DFT results

According to anisotropic Eliashberg theory in PBEsol, with spin-orbit coupling, rock-salt tantalum(IV) carbide (Fm-3m) has a Tc (anisotropic Eliashberg + SOC) of 8.1 K.
At the anisotropic Eliashberg theory in PBEsol, with spin-orbit coupling level, Ra2Mg (I4/mmm) shows a Tc (anisotropic Eliashberg + SOC) of 0.0 K.
At the anisotropic Eliashberg theory in PBEsol, with spin-orbit coupling level, AuPbBi (F-43m) shows a Tc (anisotropic Eliashberg + SOC) of 1.1 K.
According to anisotropic Eliashberg theory in PBEsol, with spin-orbit coupling, L12 Pt3Pb (Pm-3m) has a Tc (anisotropic Eliashberg + SOC) of 0.0 K.